Relaxed structures from a DFT study of Au on Hf's site in HfZrO4 (P21)

They can include metastable forms and reference structures, such as a clean host or a free molecule. Learned potentials proposed many of the starting structures, and made any amorphous part.

A periodic cell (AuHf15O64Zr16, charge +1), relaxed in DD-RSH-CAM with forces of up to 0.12 eV/Å left:
96
Lattice="-0.0046 0 10.5321 10.0993 0 5.2652 -0.0023 10.1551 5.266" pbc="T T T"
O 2.159 0.63 1.962
Zr 1.167 2.552 2.456
O 2.849 3.249 3.335
O 0.102 1.286 3.744
O 5.22 1.263 3.849
O 0.168 6.397 3.851
O 0.178 3.833 4.063
O 2.83 0.762 4.515
O 7.849 0.77 4.527
O 2.851 5.812 4.539
Hf 3.854 2.525 5.108
Hf 6.234 0.01 5.449
Hf 1.18 5.087 5.441
O 2.207 3.324 5.976
O 7.245 3.278 6
O 2.218 8.257 5.96
O 10.075 1.273 6.271
O 4.875 1.263 6.46
O 4.916 6.321 6.452
O 4.884 3.793 6.724
O 2.194 0.757 7.181
O 7.265 0.779 7.172
O 2.206 5.825 7.184
O 7.268 5.835 7.168
Zr 1.161 2.547 7.717
Zr 6.269 7.586 7.743
Zr 6.218 2.529 7.751
Zr 1.222 7.544 7.842
Zr 3.872 5.042 8.077
Zr 8.921 5.085 8.068
Zr 3.935 10.12 8.102
O 2.833 3.273 8.65
O 7.878 3.321 8.631
O 7.954 8.342 8.643
O 2.877 8.354 8.637
O 5.093 1.242 9.115
O 5.217 6.327 9.097
O 0.157 6.353 9.129
O 0.157 3.855 9.34
O 5.241 8.878 9.35
O 5.196 3.786 9.362
O 0.157 8.884 9.402
O 7.825 0.789 9.788
O 7.897 5.848 9.813
O 2.817 5.855 9.801
O 2.696 0.682 9.915
Hf 8.909 2.553 10.348
Hf 3.823 2.517 10.392
Hf 3.884 7.588 10.381
Hf 8.909 7.612 10.375
Hf 1.172 5.061 10.707
Hf 6.237 5.052 10.697
Hf 1.195 10.132 10.701
O 2.202 3.314 11.282
O 7.25 3.297 11.265
O 2.241 8.382 11.278
O 7.296 8.413 11.297
O 9.94 1.259 11.601
O 4.886 6.334 11.719
O 4.836 1.251 11.753
O 9.935 6.383 11.757
O 4.875 3.792 11.965
O 9.911 3.825 11.951
O 4.892 8.878 11.983
O 10.017 8.916 12.031
O 7.223 0.776 12.429
O 2.194 5.826 12.446
O 7.245 5.843 12.428
Zr 6.223 2.545 13.011
Zr 1.227 7.6 13.021
Zr 6.241 7.603 13.005
Zr 8.889 0.023 13.299
Zr 3.852 5.048 13.326
Zr 8.9 5.09 13.331
Zr 3.812 10.106 13.326
Zr 8.848 10.144 13.385
O 7.842 3.366 13.906
O 2.895 8.322 13.895
O 7.925 8.365 13.905
O 10.035 1.434 14.123
O 5.212 6.328 14.348
O 5.184 3.802 14.62
O 5.254 8.863 14.613
O 0.206 9.016 14.763
O 7.878 5.868 15.079
Hf 8.912 2.52 15.559
Hf 3.948 7.553 15.604
Hf 8.914 7.601 15.677
Hf 6.253 5.025 15.965
Hf 6.197 10.15 15.987
Au 1.236 9.943 16.239
O 7.279 8.414 16.556
O 9.935 6.337 17.005
O 9.906 3.784 17.239
O 4.888 8.856 17.238
O 9.977 8.877 17.306

A periodic cell (AuHf15O64Zr16, net moment 1 μB), relaxed in DD-RSH-CAM with forces of up to 0.17 eV/Å left:
96
Lattice="-0.0046 0 10.5321 10.0993 0 5.2652 -0.0023 10.1551 5.266" pbc="T T T"
O 2.159 0.67 1.856
Zr 1.112 2.546 2.443
O 2.849 3.23 3.317
O 5.215 1.263 3.828
O 0.183 1.286 3.869
O 0.188 6.396 3.85
O 0.168 3.846 4.071
O 2.841 0.741 4.5
O 7.864 0.758 4.546
O 2.892 5.751 4.541
Hf 3.839 2.529 5.084
Hf 1.175 0.013 5.43
Hf 6.221 0.004 5.439
Hf 1.191 5.103 5.453
O 2.188 3.301 5.967
O 7.245 3.272 6.003
O 2.203 7.921 5.991
O 4.846 1.266 6.441
O 4.919 6.319 6.444
O 9.717 1.405 6.639
O 4.885 3.791 6.718
O 7.159 0.705 7.214
O 2.18 0.751 7.171
O 2.165 5.762 7.228
O 7.262 5.837 7.172
Zr 6.226 2.517 7.748
Zr 1.155 2.556 7.736
Zr 6.262 7.606 7.728
Zr 1.175 7.572 7.825
Zr 8.909 0.062 8.066
Zr 3.87 5.044 8.072
Zr 8.923 5.112 8.077
Zr 3.896 10.138 8.067
O 2.845 3.261 8.636
O 7.886 3.323 8.627
O 2.861 8.36 8.608
O 7.967 8.352 8.612
O 5.131 1.257 9.104
O 5.222 6.338 9.08
O 0.154 6.356 9.135
O 0.166 8.902 9.346
O 5.236 8.882 9.312
O 5.196 3.796 9.36
O 0.156 3.854 9.35
O 2.799 0.674 9.819
O 7.861 0.799 9.785
O 2.836 5.846 9.808
O 7.906 5.864 9.819
Hf 3.826 2.518 10.381
Hf 8.92 2.566 10.362
Hf 3.88 7.598 10.357
Hf 8.953 7.643 10.356
Hf 6.214 0.009 10.692
Hf 1.165 5.088 10.711
Hf 6.241 5.064 10.69
O 7.291 8.39 11.248
O 2.179 3.296 11.258
O 7.25 3.299 11.262
O 2.225 8.385 11.253
O 4.851 1.256 11.73
O 9.918 1.286 11.678
O 4.888 6.338 11.698
O 9.903 6.382 11.762
O 4.887 8.87 11.942
O 10.048 8.949 11.932
O 4.875 3.791 11.96
O 9.914 3.833 11.959
O 7.228 0.765 12.427
O 2.193 5.835 12.445
O 7.231 5.82 12.437
Zr 6.228 2.545 13.011
Zr 1.211 7.638 12.992
Zr 6.268 7.618 12.975
Zr 8.911 0.045 13.311
Zr 3.844 5.038 13.312
Zr 8.892 5.082 13.342
Zr 3.836 10.123 13.3
O 7.846 3.348 13.91
O 2.912 8.312 13.884
O 7.954 8.349 13.85
O 10.09 1.414 14.224
O 5.23 6.329 14.333
O 5.191 3.8 14.614
O 5.282 8.875 14.57
O 0.269 8.973 14.624
O 7.881 5.862 15.087
Hf 8.928 2.507 15.629
Hf 3.987 7.536 15.56
Hf 8.91 7.629 15.639
Hf 6.254 5.02 15.966
Au 1.324 9.933 16.076
O 7.254 8.403 16.52
O 9.934 6.393 17.002
O 9.942 3.885 17.236
O 4.863 8.864 17.194
O 9.949 8.914 17.242

A periodic cell (AuHf15O64Zr16, charge -1), relaxed in DD-RSH-CAM with forces of up to 0.11 eV/Å left:
96
Lattice="-0.0046 0 10.5321 10.0993 0 5.2652 -0.0023 10.1551 5.266" pbc="T T T"
O 2.166 0.706 1.85
Zr 1.114 2.568 2.436
O 2.879 3.184 3.284
O 5.224 1.262 3.823
O 0.202 1.311 3.876
O 0.197 6.428 3.865
O 0.186 3.884 4.071
O 2.858 0.72 4.506
O 2.952 5.617 4.537
O 7.87 0.763 4.554
Hf 3.841 2.531 5.074
Hf 1.175 0.028 5.423
Hf 6.224 0.003 5.442
Hf 1.224 5.165 5.487
O 2.172 3.258 5.936
O 7.246 3.28 5.996
O 2.143 7.563 5.967
O 4.844 1.265 6.44
O 4.894 6.301 6.466
O 9.675 1.45 6.677
O 4.886 3.783 6.715
O 2.17 0.737 7.178
O 7.151 0.701 7.218
O 7.255 5.841 7.176
O 2.066 5.528 7.361
Zr 6.239 2.518 7.744
Zr 1.165 2.589 7.72
Zr 6.253 7.609 7.727
Zr 1.207 7.547 7.757
Zr 8.925 0.074 8.068
Zr 3.872 5.018 8.092
Zr 8.933 5.136 8.088
Zr 3.891 10.152 8.056
O 2.881 3.209 8.634
O 7.895 3.342 8.625
O 2.87 8.35 8.576
O 7.961 8.361 8.612
O 5.155 1.265 9.104
O 5.23 6.345 9.091
O 0.157 6.383 9.146
O 0.158 8.932 9.333
O 5.237 8.887 9.309
O 5.203 3.802 9.364
O 0.163 3.876 9.351
O 2.825 0.691 9.811
O 7.869 0.807 9.784
O 2.86 5.845 9.835
O 7.913 5.879 9.824
Hf 3.828 2.512 10.385
Hf 8.943 2.595 10.361
Hf 3.883 7.605 10.354
Hf 8.97 7.681 10.359
Hf 6.212 -0.001 10.675
Hf 1.162 5.116 10.711
Hf 6.254 5.077 10.695
O 2.185 3.323 11.249
O 2.214 8.381 11.238
O 7.259 3.306 11.255
O 7.289 8.391 11.252
O 4.863 1.248 11.726
O 9.92 1.301 11.672
O 4.885 6.344 11.7
O 9.846 6.386 11.787
O 9.901 3.842 11.946
O 4.879 8.871 11.942
O 10.06 8.968 11.915
O 4.891 3.786 11.954
O 7.229 0.762 12.427
O 2.186 5.845 12.463
O 7.212 5.815 12.455
Zr 6.242 2.546 13.007
Zr 6.248 7.624 12.997
Zr 1.197 7.666 12.991
Zr 8.919 0.06 13.306
Zr 3.853 5.028 13.293
Zr 8.902 5.102 13.343
Zr 3.838 10.132 13.316
O 7.853 3.355 13.907
O 2.899 8.303 13.887
O 7.938 8.362 13.855
O 10.077 1.452 14.199
O 5.219 6.33 14.34
O 5.211 3.795 14.606
O 5.258 8.88 14.574
O 0.267 9.006 14.597
O 7.881 5.872 15.091
Hf 8.935 2.517 15.624
Hf 3.897 7.494 15.592
Hf 8.917 7.651 15.623
Hf 6.245 5.031 15.964
Au 1.336 9.975 16.059
O 7.245 8.402 16.518
O 9.926 6.418 17.011
O 9.949 3.917 17.232
O 4.834 8.853 17.192
O 9.938 8.933 17.222

A periodic cell (AuHf15O64Zr16, charge -2, net moment 1 μB), relaxed in DD-RSH-CAM with forces of up to 0.14 eV/Å left:
96
Lattice="-0.0046 0 10.5321 10.0993 0 5.2652 -0.0023 10.1551 5.266" pbc="T T T"
O 2.237 0.818 1.944
Zr 1.151 2.558 2.443
Zr 3.875 0.017 2.784
O 2.888 3.221 3.316
O 5.225 1.272 3.825
O 0.215 1.301 3.876
O 0.192 6.39 3.864
O 0.186 3.865 4.083
O 2.953 5.637 4.543
O 2.883 0.722 4.561
O 7.869 0.759 4.556
Hf 3.853 2.54 5.084
Hf 1.18 0.022 5.421
Hf 1.224 5.157 5.485
O 2.181 3.257 5.948
O 2.109 7.59 5.942
O 7.261 3.286 5.987
O 4.858 1.273 6.453
O 4.876 6.309 6.46
O 9.704 1.433 6.666
O 4.893 3.791 6.711
O 2.163 0.728 7.189
O 7.171 0.696 7.202
O 7.244 5.83 7.183
O 2.068 5.541 7.352
Zr 6.255 2.522 7.733
Zr 1.172 2.574 7.725
Zr 1.169 7.568 7.733
Zr 6.224 7.615 7.725
Zr 8.944 0.05 8.048
Zr 3.856 0.006 8.071
Zr 3.864 5.031 8.088
Zr 8.931 5.117 8.088
O 2.887 3.228 8.627
O 7.913 3.318 8.619
O 2.845 8.366 8.57
O 7.891 8.357 8.617
O 5.247 1.281 9.098
O 0.147 6.383 9.135
O 5.216 6.354 9.092
O 0.156 8.928 9.329
O 5.217 8.889 9.317
O 5.213 3.815 9.359
O 0.176 3.866 9.355
O 2.944 0.756 9.776
O 7.902 0.782 9.794
O 2.854 5.851 9.835
O 7.906 5.859 9.822
Hf 3.845 2.513 10.373
Hf 8.953 2.574 10.364
Hf 3.865 7.617 10.351
Hf 8.964 7.671 10.358
Hf 6.228 0.006 10.667
Hf 1.165 5.119 10.719
Hf 6.247 5.08 10.7
Hf 6.217 10.15 10.704
O 7.269 3.305 11.248
O 2.193 8.372 11.237
O 7.257 8.372 11.241
O 2.215 3.353 11.252
O 4.897 1.265 11.718
O 9.931 1.29 11.676
O 4.874 6.349 11.7
O 9.841 6.339 11.772
O 4.87 8.877 11.939
O 4.91 3.798 11.968
O 9.911 3.82 11.956
O 9.947 8.879 11.96
O 7.235 0.753 12.427
O 2.179 5.848 12.471
O 7.21 5.812 12.46
Zr 6.25 2.541 13.003
Zr 6.237 7.629 12.988
Zr 1.165 7.677 13.004
Zr 8.922 0.03 13.316
Zr 3.848 5.036 13.299
Zr 8.903 5.088 13.34
O 7.87 3.338 13.897
O 2.883 8.32 13.887
O 7.908 8.357 13.874
O 10.085 1.435 14.208
O 5.213 6.345 14.343
O 0.162 8.923 14.517
O 5.227 3.801 14.609
O 5.245 8.893 14.57
O 7.882 5.859 15.092
Hf 8.948 2.51 15.63
Hf 3.877 7.518 15.589
Hf 8.907 7.652 15.618
Hf 6.242 5.041 15.968
Au 1.355 10.011 16.032
O 7.227 8.385 16.513
O 9.916 6.413 17.013
O 9.958 3.908 17.231
O 4.817 8.867 17.185
O 9.912 8.927 17.189

A periodic cell (AuHf15O64Zr16, charge -3), relaxed in DD-RSH-CAM with forces of up to 0.11 eV/Å left:
96
Lattice="-0.0046 0 10.5321 10.0993 0 5.2652 -0.0023 10.1551 5.266" pbc="T T T"
O 2.274 0.923 2.107
Zr 1.164 2.532 2.457
Zr 3.856 0.03 2.789
O 2.851 3.307 3.398
O 5.22 1.291 3.825
O 0.194 1.268 3.877
O 0.201 6.318 3.855
O 0.154 3.804 4.121
O 2.903 0.727 4.618
O 7.849 0.744 4.556
O 2.91 5.707 4.586
Hf 3.863 2.54 5.096
Hf 1.197 5.036 5.489
O 2.138 7.914 5.945
O 2.213 3.221 6.027
O 7.258 3.264 6
O 4.901 6.343 6.433
O 4.852 1.282 6.482
O 9.751 1.386 6.642
O 4.907 3.814 6.722
O 2.154 0.607 7.149
O 7.17 0.693 7.205
O 2.152 5.74 7.232
O 7.25 5.821 7.188
Zr 6.258 2.523 7.742
Zr 1.128 7.606 7.712
Zr 6.227 7.633 7.731
Zr 1.281 2.434 7.851
Zr 8.961 0.017 7.994
Zr 3.874 5.13 8.052
Zr 8.924 5.082 8.09
O 7.912 3.29 8.628
O 2.867 3.477 8.627
O 2.828 8.395 8.575
O 7.837 8.372 8.636
O 5.201 1.273 9.116
O 0.146 6.351 9.102
O 5.221 6.385 9.095
O 0.15 8.896 9.292
O 5.199 8.904 9.338
O 2.678 1.267 9.434
O 0.184 3.816 9.399
O 5.256 3.846 9.354
O 7.886 0.774 9.797
O 2.849 5.888 9.825
O 7.903 5.854 9.815
Hf 3.877 2.634 10.347
Hf 8.946 2.513 10.398
Hf 3.846 7.637 10.354
Hf 8.988 7.664 10.357
Hf 6.224 0.016 10.685
Hf 1.177 5.104 10.716
Hf 6.264 5.108 10.717
Hf 1.166 10.147 10.653
Hf 6.211 10.143 10.701
O 2.148 8.331 11.193
O 7.227 8.357 11.233
O 7.286 3.326 11.266
O 2.253 3.393 11.292
O 9.95 1.249 11.687
O 4.861 1.302 11.679
O 9.895 6.28 11.721
O 4.88 6.373 11.699
O 4.857 8.909 11.941
O 4.921 3.841 11.995
O 9.971 3.761 12.033
O 9.815 8.771 12.001
O 7.223 0.767 12.421
O 2.162 5.814 12.466
O 7.244 5.827 12.463
Zr 6.246 2.551 13.009
Zr 1.137 7.649 12.986
Zr 6.236 7.63 12.976
Zr 8.932 5.035 13.334
Zr 3.823 5.07 13.331
Zr 3.85 10.139 13.325
O 2.954 8.174 13.744
O 7.859 3.33 13.914
O 7.862 8.35 13.902
O 10.049 1.385 14.22
O 5.229 6.34 14.35
O 0.096 8.818 14.418
O 5.224 3.809 14.621
O 5.219 8.906 14.575
O 7.901 5.829 15.1
Hf 8.958 2.465 15.65
Hf 3.892 7.548 15.574
Hf 8.898 7.634 15.603
Au 2.132 9.837 15.784
Hf 6.258 5.038 15.968
O 7.232 8.382 16.51
O 9.914 6.391 17
O 9.879 8.902 17.131
O 9.952 3.884 17.241
O 4.872 8.893 17.218
Zr 8.926 10.137 18.58
